DFT results

Ir2Sr2O7 [Fd-3m, No. 227]
functional: r2SCAN meta-GGA
atomic volume: 12.9 A^3/atom

Sc2H2S [P-3m1, No. 164]
functional: r2SCAN meta-GGA
density: 3.31 g/cc
E_compound − E_competing phases: -28 meV per atom
cohesive energy of the solid: 4.46 eV per atom
density of states at the Fermi level: 0.17 per eV per atom

GaPHI [P3m1, No. 156]
functional: r2SCAN+rVV10
density: 4.17 g/cc
E_compound − E_competing phases: 53 meV per atom
cohesive energy of the solid: 2.93 eV per atom

Zn3Mn3GeReN8 [R3m, No. 160]
functional: r2SCAN meta-GGA
shear modulus of elasticity: 60 GPa
Young's modulus: 158 GPa

CdBiO3 [R3, No. 146], wavelength: 430, thickness: 400, diameter: 20, bias: 0.8, gap: HSE06, bands: semilocal, shift: 0.12
functional: AMSET (on r2SCAN's bands)
remark: with an input set by hand
μe in the photodiode: 29.3 cm²/Vs
mobility μp of holes in the photodiode material: 7.2 cm²/Vs

PbB2O3F2 [P31m, No. 157]
functional: rev-vdW-DF2
atomic volume: 10.5 A^3/atom

In2Si2O7 [P21/c]
functional: r2SCANh
formation energy from the elements: -2.48 eV per atom

AlZn2BiTe2 [P3m1, No. 156], start: r²SCAN, carriers: holes
functional: G0W0 from r2SCAN
G0W0 hole effective mass along the lightest direction: 0.11 m₀
G0W0 hole effective mass along the heaviest direction: 5.99 m₀
assured m*_DOS,h (G₀W₀): 0.33 m₀
hole Fermi-surface complexity factor from one-shot GW: 2.8
assured hole complexity factor (G0W0): 2.8

SrCsAsO3 [P2_13, No. 198], temperature: 300
functional: HSE06 hybrid DFT
κL,c (300 K, BTE, HSE06): 0.62 W/(m K)

PaMgCSb [P4/nmm]
functional: HSE06 hybrid DFT
theoretical direct gap Eg^dir: 1.06 eV

Sc2Ca2N3 [R-3m, No. 166], spin-orbit: if heavy
functional: r2SCAN meta-GGA
r2SCAN resistivity of a square wire of width 8 nm at 300 K, including any spin-orbit correction: 27.6 μΩ-cm

germanium monoxide [R3, No. 146]
functional: r2SCAN meta-GGA
bulk modulus B: 41 GPa

Al3Co2 [I4/mmm, No. 139]
functional: r2SCAN meta-GGA
remark: the magnetic order is undecided
magnetization M: 0.00 Bohr magnetons per atom

W5Ta5TiB2(110) [Amm2, No. 38]
functional: r2SCAN meta-GGA
electron work function: 4.78 eV

SnCu3P7 [P2_1/m, No. 11]
functional: r2SCAN meta-GGA
bulk modulus B: 61 GPa

VFeO3 [Pna2_1, No. 33]
functional: r2SCAN+U
magnetization M: 0.00 Bohr magnetons per atom
measured: VFeO3 (phase not stated): saturation moment per atom 0.03 μB (4.2 K, at 11 kG, weak net moment, vibrating coil magnetometer)